DFT results

crystal, functional, energy relative to the P3m1 phase [meV/atom]
zinc-blende carborundum, rev-vdW-DF2, -826.7